First-principles data

With r2SCAN+SOC, we obtain for the (100) surface of IrB (space group Cmcm) (6.0 Å film) a computed bandgap energy of 0.0 eV.
Calculations on the (10-10) surface of Sc3Sb2S (space group P-3m1) (13.6 Å film) with DFT-HSE06 yield a computed bandgap energy of 0.0 eV.
Calculations on Ag2CrBr6 (space group R-3) with DFT-HSE06 yield a computed bandgap energy of 0.0 eV.
With optPBE-vdW, we obtain for a Ba4SbI5(100) slab (space group C2/m) (10.1 Å thick) a computed bandgap energy of 1.5 eV.